h-BN-like AlN with 8.33% La substitution on the cation sublattice, layers constrained to be planar (clamped to the wurtzite phase's (0001) plane at -3% biaxial strain, one quasi-random Al44La4N48 cell) was studied in r2SCAN+rVV10, where its average Bader charge per Al atom equals 2.49 e, its average Bader charge per La atom equals 1.79 e and its average Bader charge per N atom equals -2.44 e.